First-principles data

r²SCAN50 predicts that SnTi2HfC4 in P3m1 has a calculated smallest direct gap of 3.917 eV.
GGA-PBEsol predicts that Rh2Zn in Fd-3m has a density of states within about 0.2 eV of the Fermi level of 1.118 states/eV per atom, a shear modulus (Hill average) of 47.91 GPa, a Young's modulus (Hill average) of 132.7 GPa, an elastic constant C11 of 227.1 GPa, an elastic constant C12 of 173.3 GPa and an elastic constant C44 of 70.54 GPa.
GGA-PBEsol predicts that Li2K3I5 in Imm2 has an electron effective mass of 0.33 electron masses.
SCAN gives Mo3TiCN in Imm2 (remark: doubtful: it includes the strain energy of another functional's geometry) a formation energy of -0.47 eV per atom.
MS-PBEl gives CuAg3 in P-6m2 a formation energy of 0.08 eV per atom.
PET-OMat-S (machine-learned potential) predicts that GaNiPd2 in P4/mmm has a volume of 13.9 Å³ per atom.
r²SCAN gives spinel V2MgO4 in Fd-3m (under uniaxial strain of +0.8% in the [001] direction) (remark: not the ground state) a density of 4.273 g/cm³, a mean distance to the nearest neighbour of 1.975 Å, a shortest distance from O to its first shell of neighbours of 1.958 Å, a longest distance from O to its first shell of neighbours of 2.024 Å and a mean transverse strain of -0.360 %. As measured, unstrained V2MgO4 (magnesiocoulsonite, Fd-3m) has a density of 4.31 g/cm³.
r²SCAN gives LiCNS in R3m a calculated smallest direct gap of 5.341 eV.
HSE06 predicts that NaBrF2 in P63/mmc has a calculated band gap of 3.17 eV.
r²SCAN predicts that ScCuSnS3 in P21/m has a formation energy of -1.15 eV per atom.
HSE06 gives SnGaAlMgAs4 in I-4 a density of 4.449 g/cm³, a mean distance to the nearest neighbour of 2.510 Å, a lattice constant a of 5.855 Å, a lattice constant c of 11.75 Å, a mean distance from Ga to its 4 nearest neighbours of 2.486 Å and a mean distance from Al to its 4 nearest neighbours of 2.480 Å.
GGA-PBEsol predicts that Ca2SrBaP2O in I4mm has a hole mass (harmonic mean over directions) of 0.280 m_e, a shear modulus (Hill average) of 38.13 GPa, a Young's modulus (Hill average) of 93.44 GPa, an elastic constant C11 of 123.0 GPa and an elastic constant C12 of 31.33 GPa.